DFT results

We ran PBE+D3(BJ) on AlInN2 (P-6m2) and found that its D_calc is 4.054 g/cm3, its mean NN distance is 1.953 Å, its cell parameter a is 3.382 Å, its c-axis lattice parameter is 7.021 Å and its avg. NN distance at the In site (3 neighbors) is 1.953 Å.